ordered Na0.5Li0.5VSe0.25S1.75 (No. 8)
functional: HSE06 hybrid DFT
mixing energy relative to NaLiV2S4 and NaLiV2Se4 in the P-3m1 structure: 4.790 meV/atom